one He atom on free-standing graphene with a trivacancy by RPBE-D3(0) on r²SCAN+rVV10 geometries (remark: r2SCAN+rVV10 missed its lab check on the few such cases measured) => ΔE$_{ads}$ in the physisorption well (negative when bound) -0.027 eV